DFT results

K migration by the vacancy mechanism in Mo3Si (Pm-3n) (on Mo's site, paired with a vacancy of Mo) was studied in optB86b-vdW on r2SCAN geometries (remark: the same calculation in r2SCAN missed its lab check), where its activation energy of diffusion at a fixed vacancy concentration equals 1.93 eV.